First-principles data

Compound, Symmetry, System, Functional, Remark, Result
substitutional Al on the Mo site in freestanding 2H-MoSe2 monolayer, -, -, HSE, such values missed their lab check, (0/+) donor level above the valence band -0.04 eV; (0/+) donor level below the conduction band 2.02 eV; CTL (+1/0) w.r.t. vacuum -5.76 eV; (-/0) acceptor level above the valence band 1.12 eV; (-/0) acceptor level below the conduction band 0.86 eV; CTL (0/-1) w.r.t. vacuum -4.60 eV
CaCdPt, "Pnma, orthorhombic", "at the r2SCAN equilibrium geometry, lattice constants ordered b < a < c", LAK, -, ballistic conductance per unit area across the (111) plane 0.435 ×10¹⁵ S/m²
free-standing (0001) film of 2 cation layers cut from hexagonal (P-3m1) La2O3, -, "3.9 x 3.9 x 6.1 Å reference cell for hkl, uncovered surfaces", r²SCAN on r²SCAN+rVV10 geometries, not checked against measurements, E_surf (mean of both faces) 0.79 J/m^2; energy relative to the bulk hexagonal (P-3m1) phase 661.3 meV per cation; magnitude of the vacuum-level step across the film 0.00 eV
clean (111) surface of copper, -, "reaction HfCp(NMe2)3 → C11H22HfN3* + H* (by C-H scission; HfCp(NMe2)3 = (cyclopentadienyl)tris(dimethylamido)hafnium) at a full inhibitor layer of hexafluoroacetylacetone (enol) (bound by Hhfac → C5HO2F6* + ½ H2; 2.7 per nm²), 1.48 nm² slab cell, gas phase at 10 Pa", transition-state theory on rev-vdW-DF2//r²SCAN+rVV10, "not checked against measurements; an unconfirmed saddle; the inhibitors move aside, over an unknown barrier; with estimated vibrations", "Arrhenius parameter E_a for the rate constant from the adsorbed state at 250 °C 1.33 eV; log10 of the first-order rate constant for reaction of the adsorbed species, in s⁻¹, at 250 °C -0.1; lg of the reactive collision probability at the surface at 250 °C -15.2"
gaseous MoF5(OEt), -, -, PBE0-D3(BJ), -, permanent dipole moment 5.18 D; E(HOMO) -10.22 eV; computed frontier orbital energy gap 5.67 eV; zero-point vibrational energy 217.8 kJ mol⁻¹; standard molar entropy at 298 K 444 J/(mol K); harmonic frequency of the strongest IR band 713 cm^-1
beta-trisilicon tetranitride, -, "(Ge(Si) + O(i)) complex, charge 0, atom: O with 1 N at 1.51 Å and 1 Si at 1.82 Å, part of the defect", PBEsol ΔSCF on r²SCAN geometries, such values missed their lab check, O 1s core-level binding energy shift relative to substitutional O on the N site in charge state +1 -2.49 eV
amorphous InGaZnO4 of low density (5.24 g/cm³), -, "O atom (bonded to 2 In and 1 Ga; 2.93 Å from the defect) at an O vacancy (charge 0; the missing O was bonded to 2 Ga and 1 Zn; nearest metals Zn at 1.4 Å, Ga at 1.7 Å, Ga at 2.8 Å, Ga at 3.6 Å and In at 3.7 Å)", r²SCAN, "such values missed their lab check; a learned potential made the glass; the sign means little, as η is near 1", nuclear quadrupole coupling constant C_Q of ¹⁷O -3.23 MHz; asymmetry parameter η of the electric field gradient tensor 0.97
transition state of the gas-phase reaction HfCp2Cl2 + Si(OH)2(OSiH3)2 → Hf(OSi(OH)(OSiH3)2)Cp2Cl + HCl, -, singlet path; second reactant: a molecular model of a geminal silanol; surface modeled: silica, ωB97X-D3(BJ), -, bond-breaking Hf···Cl distance 3.35 Å; Hf–Cl Mayer BO (bond being broken) 0.38; bond-breaking H···O distance 1.12 Å; H–O Mayer BO (bond being broken) 0.51; forming Hf–O bond length 2.13 Å; Mayer bond index for the forming Hf-O bond 0.57
"In-Ga-Zn oxide (amorphous, 1:3:2 metal atomic ratio)", -, "O atom (bonded to 1 In and 3 Ga; to 3 Ga without the defect; 2.65 Å from the defect) at an O vacancy (charge 0; the missing O was bonded to 2 In and 1 Ga; nearest metals In at 1.6 Å, Ga at 1.9 Å, In at 2.0 Å, Ga at 3.2 Å and Ga at 3.2 Å)", r²SCAN, not checked against measurements; a learned potential made the glass; with the core hole its sign may differ, "initial-state contribution to the O 1s binding energy shift from the average over O atoms in the defect-free film 0.44 eV; O 1s BE shift (initial state only, same atom, defective minus pristine) 0.34 eV"
single Cu_Si defect 6.1 Å beneath the Si-terminated CoSi2(111) surface, -, -, r²SCAN+rVV10 on rescaled rev-vdW-DF2 geometries, the same calculation in rev-vdW-DF2 missed its lab check on pure metals; the thin clean slab is slightly more stable with its upper planes slid, energy to replace one silicon atom with copper using the elemental solids as reservoirs 1.48 eV
alpha-quartz silicon(IV) oxide, "P3_221, trigonal", "(V(O) + V(O)) complex, charge state +1, total spin 1/2, approximate point group C1", PBEsol on HSE06 geometries, this charge is never the stable one, total spin population on the O atoms 0.23 electrons; total spin population on the Si atoms 0.77 electrons
antipolar orthorhombic Pbca HfO2 with a calcium cation fraction of 3.12% and a compensating oxygen-vacancy concentration of 1.56% of O sites, -, "on a (111) polar-phase template at -2% epitaxial strain, in its own energetically favored orientation, one Hf31CaO63 quasirandom configuration", GGA-PBEsol, not checked against measurements, shortest edge length of the pseudo-cubic unit cell 4.966 Å; intermediate axis length of the pseudocubic unit cell 5.034 Å; longest pseudocubic lattice constant 5.188 Å